Simulation summary

| Formula | Symmetry | System | Theory | Remark | Result |
|---|---|---|---|---|---|
| AlB2-type tantalum diboride | P6/mmm | (10-11)-oriented surface, slab thickness = 4.1 Å | HISS | doubtful: it includes the strain energy of another functional's geometry | surface energy 2.1 J/m2 |
| orthorhombic Ba3Mg2Cd2Au4 | Imm2 | - | r2SCAN | - | density 8.204 g/cm³; mean distance to the nearest neighbour 2.994 Å; lattice constant a 4.542 Å; lattice constant b 15.70 Å; lattice constant c 8.365 Å; mean distance from Mg to its 10 nearest neighbours 3.221 Å |
| tetragonal MgZr2Pt | P4mm | (110)-oriented surface, slab thickness = 7.0 Å | mBEEF | doubtful: it includes the strain energy of another functional's geometry | surface energy 1.5 J/m2 |
| Co2Ag3Cu | P3m1 | (11-20) surface, 6.7 Å film | HSE06 | - | work function 4.1 eV |
| orthorhombic TaMn4Cr | Amm2 | - | PBEsol | - | volume 12 Å³/atom |
| monoclinic LiMgFeO3 | C2 | neutral Mg vacancy defect, calculated in a cell of 36 atoms | PBEsol+DMFT | - | largest lasting moment of a d shell in the paramagnet 4.702 μB; largest instantaneous moment of a d shell 4.728 μB |
| orthorhombic Cd2SSe | Pmmn | (100)-oriented surface, slab thickness = 7.8 Å | rMS-RPBEl | - | calculated smallest direct gap 0.466 eV |
| orthorhombic La2SnSe5 | Pbam | - | MACE-MPA-0 (machine-learned potential) | - | volume 26 Å³/atom |